First-principles data

* As2GaIn, In PKA, ZB with CuAu ordering, 4 As nearest neighbours, 144-atom cell, 0 K, PKA direction ~3° off [100], 56° off the nearest-neighbour bond, straight-line miss distance 1.9 Å at the As atom 4.5 Å ahead, single run at 18.8 eV: r2SCAN molecular dynamics potential energy increase ΔU with respect to the ideal lattice after 7.02 fs 0.61 eV, potential energy increase ΔU with respect to the ideal lattice after 11.11 fs 1.40 eV, potential energy increase ΔU with respect to the ideal lattice after 15.31 fs 2.30 eV, potential energy increase ΔU with respect to the ideal lattice after 21.85 fs 3.43 eV, potential energy increase ΔU with respect to the ideal lattice after 33.38 fs 4.20 eV, potential energy increase ΔU with respect to the ideal lattice after 50.39 fs 4.96 eV
* reaction Ir(hfac)(CO)2* → Ir(hfac)(CO)* + CO* on Ir(211) precovered with 7.7 CO per nm², 1.82 nm² cell, hfac: hexafluoroacetylacetonate: rev-vdW-DF2 (remark: this method missed its lab check on clean surfaces' barriers; it may split as it lands) Ea from the adsorbed reactant 0.17 eV
* Ru(10-10) with 1.1×10¹⁴ O/cm² on its terrace, etch step *RuO2 + *O → RuO3(g) (the Ru is an adatom, and takes O from the terrace), 0.92 nm² supercell: transition-state theory on rev-vdW-DF2//r2SCAN+rVV10 (remark: not checked against measurements; a higher saddle may lie on the way; its electronic state is in doubt; r2SCAN+rVV10's magnetism here may be an artefact; the products lie above the transition state; the saddle may be that of another motion) decimal logarithm of the rate constant for surmounting the barrier (s⁻¹) at T = 25 °C 1.9, decimal logarithm of the rate constant for surmounting the barrier (s⁻¹) at T = 250 °C 6.6, decimal logarithm of the rate constant for surmounting the barrier (s⁻¹) at T = 600 °C 9.1
* a single O adatom on Au(100): r2SCAN+rVV10 (remark: this method missed its lab check on barriers) lowest hopping diffusion barrier 0.065 eV
* gas-phase reaction Ru(C2H5)Cp(CO) + Si(NH2)(OSiH3)3 → RuH(NHSi(OSiH3)3)(C2H5)Cp(CO), second reactant: a molecular model of an amino group on oxide; surface modeled: silicon oxynitride: ωB97X-D3(BJ) (remark: a species has a lower, rearranged form) reaction entropy ΔSr (298 K, 1 bar) -211.7 J/(mol K), ZPE correction to ΔH_rxn 4.7 kJ mol⁻¹
* AlOs (Pm-3m): RPBE on rescaled r2SCAN geometries (remark: not checked against measurements) area-normalised bulk conductance in the ballistic limit ([100] direction, 300 K) 1.23 ×10¹⁵ S/m²
* MgZnO2 (Pmc21), Ta on Zn's site, an ordered alloy, in the growth that favours it most, with chemical potentials relative to the elements of -3.13 eV for Ta and 0 eV for Zn: r2SCAN with HSE06 band edges (remark: a lower state may be missing; the host itself is unstable; the chemical potentials are unsure; an unsure finite-size correction; not checked against measurements) formation energy E_f of the defect with charge +3 for a Fermi level at the top of the valence band -5.82 eV, formation energy E_f of the defect with charge +2 for a Fermi level at the top of the valence band -2.51 eV, energy of defect formation with the Fermi level at the gap centre -0.02 eV
* uncovered (111) face of aluminum, band of the symmetric C-H stretch of CH3 bonded to Si (3 modes per cell) at the reacting site after the step SiMe3(NMe2) → SiMe3* + NMe2*, 1.1 nm² surface cell: rev-vdW-DF2 (remark: not checked against measurements; the product may have lower forms) infrared intensity per cell for polarization perpendicular to the surface 14 km/mol
* O-covered Mo(110) (0.50 ML, threefold sites, 2×1), surface O atom (bonded to 3 Mo, and to Hf of the adsorbate; 0.2 Å above the adsorbate-free surface's top heavy atom) beside intact adsorbed HfCp2Cl2, surface coverage 0.89 nm⁻²: r2SCAN ΔSCF on r2SCAN+rVV10 geometries (remark: its lab check passed, but had no case like this) O 1s core-level binding energy relative to EF (calibrated against one experimental peak) 530.72 eV
* gaseous SbH(tBu)2, name: bis(tert-butyl)hydridoantimony: r2SCAN-D4//ωB97X-D3(BJ) (remark: not checked against measurements) ionisation energy (vertical) 7.82 eV, ionization energy (adiabatic) 7.37 eV
* bare amorphous Al2O3, surface O atom (bonded to 2 Al, and to C of the adsorbate; 0.1 Å above the adsorbate-free surface's top heavy atom) beside intact adsorbed acetylacetone (enol), coverage 0.90 per nm²: r2SCAN on r2SCAN+rVV10 geometries (remark: one small patch, and a learned potential made the glass; at best metastable, as a reacted form is lower) O Bader charge (ground state) -1.41 e, QTAIM charge of O in the presence of the core hole, including the hole's charge -0.81 e
* surface reaction Al(CH3O)I* → AlI* + CH3O* over Al-terminated D0_23-ZrAl3(110): RPBE//rev-vdW-DF2 Ea from the adsorbed reactant 0.77 eV
* TiN(111) slab with a full monolayer of NH at the lattice sites of the next N layer, band of the antisymmetric Ti-N stretch of N bonded to Mo and three Ti (mixed with the antisymmetric Ti-N stretch of NH bonded to three Ti; Mo-Cl stretch of Cl bonded to Mo; one mode per cell) at the reacting site after the step N-H* + MoO2Cl2 → N-MoO2Cl* + HCl, 0.9 nm² surface cell: r2SCAN+rVV10 (remark: not checked against measurements; an idealized termination; the product may have lower forms; less sure, as it couples to atoms that were held) infrared intensity per cell for polarization perpendicular to the surface 6.2 km/mol
* Ni2Si (Pnma), interstitial Ga: PBEsol on r2SCAN geometries (remark: not checked against measurements; it pushes an atom of Si off its site) heat of solution of Ga from bulk gallium 3.61 eV
* a free-standing (011) film of 8 cation layers cut from polar orthorhombic (Pca21) Hf0.5Zr0.5O2, polar axis c, Hf and Zr in alternate planes, bare: r2SCAN+rVV10 (remark: not checked against measurements; it may have no barrier to the lower form; only metastable) mean metal–ligand bond distance ⟨d⟩ in metal layer 1 numbered from the positive polar face 2.075 Å, mean metal–ligand bond distance ⟨d⟩ in metal layer 2 numbered from the positive polar face 2.142 Å, mean metal–ligand bond distance ⟨d⟩ in metal layer 3 numbered from the positive polar face 2.118 Å, mean metal–ligand bond distance ⟨d⟩ in metal layer 4 numbered from the positive polar face 2.115 Å, mean metal–ligand bond distance ⟨d⟩ in metal layer 5 numbered from the positive polar face 2.120 Å, mean metal–ligand bond distance ⟨d⟩ in metal layer 6 numbered from the positive polar face 2.131 Å
* amorphous In-Ga oxide (In:Ga = 1:5), Ga atom (bonded to 4 O at 1.82 to 1.94 Å), defect-free, quenched sample 4: r2SCAN with semicore states (remark: such values missed their lab check; a learned potential made the glass) ⁷¹Ga C_Q 19.1 MHz
* α-quartz O2Si (P3_221), Zr_Si-S_O associate, total magnetic moment 0 μB for q = +2 and 1 μB for q = +1, metastable configuration at q = +2: r²SCAN (remark: it has rearranged away from the named sites; one vibration describes it poorly; from an extrapolated curve; such values missed their lab check) Huang–Rhys factor for lattice relaxation after the charge-state change +1 → +2, evaluated in charge state +2 38
* amorphous In-Ga-Zn oxide (In:Ga:Zn = 1:4:1), Ga atom (bonded to 5 O; 3.76 Å from the defect) at an O vacancy (charge +2; the missing O was bonded to 2 Ga and 1 Zn; nearest metals Ga at 2.0 Å, Ga at 2.3 Å, Ga at 2.6 Å, Zn at 2.7 Å and In at 3.4 Å): r²SCAN (remark: not checked against measurements; a learned potential made the glass; includes a lasting rearrangement of the glass; without the cell's charged background, about 0.2 eV higher per unit of positive charge; with the core hole its sign may differ) initial-state ΔBE(Ga 1s) vs. the Ga mean in the defect-free film 0.21 eV, initial-state Ga 1s core-level shift (CLS) from the same atom's binding energy in the pristine structure 0.16 eV
* MFM capacitor at V = 0 (film: Pca21 Hf0.5Zr0.5O2 (001), both electrodes: W (110)), film of 8 cation layers, cation-ordered alloy, lattice-matched bcc W, sharp interfaces and one domain, cubic fluorite as the P = 0 reference, first metal plane of the top electrode made of Pt, P up, toward the top interface: r2SCAN+rVV10 (remark: the same calculation in HSE06 missed its lab check; an electrode reconstructed) Schottky barrier for electrons ΦBn (P away from the contact) 1.75 eV, EC − EF at the interface that the polarisation points towards 3.15 eV, p-type SBH (polarization away from the interface) 2.91 eV, Schottky barrier for holes ΦBp (P toward the contact) 1.52 eV
* wurtzite AlN (P63mc), Zr on Al's site next to a vacancy of N, charge 0, spin 1, about Cs symmetry, nucleus: Al with 4 N at 1.88 to 1.90 Å, 3.31 Å from the atom with the most spin, mean of 2 alike: PBEsol on HSE06 geometries (remark: the sign means little, as η is near 1) quadrupole coupling constant CQ(²⁷Al) -1.72 MHz
* near-interface interstitial H atom in the SiO2-on-GaN(1-100) stack, 3.5 Å into the amorphous SiO2 from interface 2, bonded to 1 O at charge +1, bonded to 1 Si at charge -1, Fermi level at the VBM of GaN, against H2 molecules: HISS (remark: one site in one model; not checked against measurements) formation energy of the defect with charge q = 0 2.33 eV, formation energy of the defect with charge q = -1 4.18 eV
* GaAlAs2 (P-4m2) with a substitutional Si concentration of 6.8×10²⁰/cm³ (6.25% of Al lattice sites), ordered alloy phase, periodic dopants in the neutral charge state, undoped r2SCAN lattice vectors, spin-orbit effects omitted: r²SCAN (remark: not checked against measurements; the sampled k-points may miss some valleys) EF relative to the CB edge 0.423 eV
* cassiterite (O2Sn), C_O center, charge +3, spin 1/2, about C1 symmetry, nucleus: C with 2 O at 1.37 to 1.38 Å and 1 Sn at 2.18 Å, part of the defect and with the most spin: HSE (remark: this charge is never the stable one; a lower, rearranged state exists) isotropic ¹³C hyperfine coupling constant 101 MHz, ¹³C anisotropic hyperfine parameter b (A∥ = a + 2b) 51.9 MHz, spin density integrated over the atom's Voronoi cell 0.491 electrons, integrated s spin density inside the atomic PAW sphere 0.023 electrons, site-projected net spin of p character (PAW sphere) 0.257 electrons
* Si0.5Ge0.5(100)-(2×1):Cl (one Cl per dimer atom), etch step (*Ge)2(*GeCl)SiCl + Cl2(g) → (*Ge)2SiCl2 + *GeCl2 (Cl2 breaking the Si-Ge dimer bond), fourfold-coordinated Si, initially 2.04 Å from Cl and 2.38/2.39/2.46 Å from its Ge neighbors, 2.46 Å bond dissociates, 1.22 nm² simulation cell: r2SCAN+rVV10 (remark: not checked against measurements; one random arrangement of the alloy) reactant adsorption energy (negative if bound) -0.21 eV, energy of reaction (infinitely separated reactants to product) -1.70 eV
* rocksalt SrO with 2 Sr replaced by Mg in a supercell of 16 formula units, one SQS supercell, lattice and ions fully relaxed: GGA-PBEsol (remark: not checked against measurements) energy relative to 0.875 rock-salt SrO + 0.125 rock-salt MgO 162.0 meV per formula unit
* bare CoSi2(111), ending in a Si-Co-Si trilayer, surface Si atom (bonded to 4 Co and 2 Si, and to Ti of the adsorbate; 1.4 Å below the adsorbate-free surface's top heavy atom) beside reacted TiI4 (split into I3Ti (on Co and Si) and I (on Co and Si)), coverage 0.91 per nm²: r2SCAN ΔSCF on r2SCAN+rVV10 geometries (remark: its lab check passed, but had no case like this; other products may be lower) Si 2p3/2 core-level binding energy relative to EF (calibrated against one experimental peak) 99.68 eV, silicon 2p3/2 core-electron binding energy shift (ΔCEBE) from the same level in the substrate 0.29 eV, Si 2p3/2 XPS shift due to initial-state effects, measured from the substrate's own peak 0.25 eV, relaxation contribution to the Si 2p3/2 chemical shift with respect to the substrate peak 0.04 eV
* baddeleyite (O2Zr), Cl_O-Ca_Zr associate, charge -1, on the O site with 3 Zr at 2.05 to 2.16 Å, atom: Cl with 4 Zr at 2.43 to 3.25 Å, 9 O at 2.62 to 3.03 Å and 1 Ca at 2.66 Å, part of the defect: r2SCAN ΔSCF (remark: such values missed their lab check, which had only other elements) ΔEB(Cl 2p) relative to Cl_O (q = +1) -0.59 eV, initial-state contribution to the Cl 2p core-level shift relative to substitutional Cl on the O site in charge state +1 -0.65 eV, final-state component of the Cl 2p CLS (vs. Cl_O with q = +1) 0.06 eV
* GB diffusion of Zn in the Σ5 (310)[001] symmetric tilt GB of fcc Rh: RPBE (remark: the same calculation in r2SCAN missed its lab check) E(substitutional Zn) − E(most stable Zn state there) 0.00 eV, E(Zn_Rh + V_Rh pair) − E(most stable Zn state there) 1.08 eV, energy of interstitial or interstitialcy Zn above the most favourable Zn configuration there 0.59 eV
* regular bond between Al and Sn near the interface of amorphous Al2O3 on (001) SnO, 0.7 Å into the SnO from interface 1, total charge 0, reaction: Al-Sn + HF → Al-F + H-Sn: RPBE + transition-state theory with a kT/h prefactor (remark: one path at one site in one model; may include a change elsewhere in the stack; more than one step, with one saddle converged; the end differs between HSE06 and r2SCAN; not checked against measurements) common logarithm of the zero-point-corrected back-reaction rate in s⁻¹ at 125 °C -7.0, common logarithm of the zero-point-corrected back-reaction rate in s⁻¹ at 400 °C 1.4
* AlAs (F-43m), Zn on Al's site at the Al core of the 90° Shockley partial, Burgers vector 1/6⟨112⟩, line along ⟨110⟩, glide plane (111), core structure: glide set, with the double-period reconstruction, one defect per 16.1 Å of line: r²SCAN shortest interatomic distance from Zn in the bulk crystal (charge state -1) 2.45 Å, Löwdin partial charge of Zn in the bulk for the -1 charge state 1.26 e
* amorphous In-Ga-Zn oxide (In:Ga:Zn = 1:2:1), Zn atom (bonded to 4 O; 3.96 Å from the defect) at an O vacancy (charge +2; the missing O was bonded to 1 In, 1 Ga and 1 Zn; nearest metals Zn at 2.5 Å, In at 2.8 Å, Ga at 2.9 Å, Ga at 3.2 Å and Zn at 3.3 Å): LAK on r2SCAN geometries (remark: such values missed their lab check; a learned potential made the glass) electric quadrupole interaction constant C_Q(⁶⁷Zn) 27.9 MHz
* 4H-SiC (P63mc), C on Si's site next to Cl on C's site, on the hexagonal site of C and the quasi-cubic site of Si, net spin 1 μB at charge +2 and 0 μB at charge +1, in a metastable form at charge +2: HISS (remark: such values missed their lab check) vertical emission energy for radiative electron capture at charge state +2 0.74 eV, vertical absorption energy for exciting an electron from the defect at charge +1 to the conduction band 2.09 eV, vertical transition energy for radiative hole capture, initial charge state +1 1.59 eV, vertical optical ionization energy, hole to the valence band, initial charge state +2 2.94 eV